DFT results

formula & symmetry & system & theory & minimum He-Rh distance [Å] & minimum He-Al distance [Å] & off-centre distance of helium from the closest ideal aluminum site (vacated) [Å] \\
\hline
cubic rhodium aluminide (RhAl) & Pm-3m & V_Al–He complex, He coordinated by 8 Rh and 6 Al & r2SCAN & 2.63 & 2.93 & 0.00 \\